## Sr2TmWO6 in No. 12
r2SCAN+U results
E_f: -3.19 eV per atom

## Sr2Pt3O9 in No. 197
r²SCAN results
d_NN(Pt–O): 1.97 Å
d_NN(Sr–O): 2.51 Å